Calculated properties

formula  symmetry  theory  result
ScNi5  P6/mmm  DFT (r2SCAN)  site magnetic moment (max.) 0.52 μ_B; μ_0M 0.30 T; unsigned degree of spin polarisation at E_F 51 %; energy of the lowest non-ferromagnetic order relative to the ferromagnetic state 24 meV per magnetic atom
SrWN3  C2/c  G0W0 with spin-orbit coupling  theoretical E_g 2.42 eV
BiTaO4 (bismuth tantalate)  Pnna  DFT (r2SCAN)  bulk modulus B_0 105 GPa
Al8BC5  R-3m  DFT (r2SCAN)  shear modulus of elasticity 88 GPa; E 223 GPa